* RbBaI3 (Pnma): RPBE (remark: doubtful: it includes the strain energy of another functional's geometry) E_form -1.67 eV per atom
* GeSiS4 (I-4), ε_[001] = +1.5%, uniaxial: PBE+D3 energy difference ΔE with respect to the unstrained lattice 0.342 meV/atom, uniaxial tensile stress (negative in compression) 0.305 GPa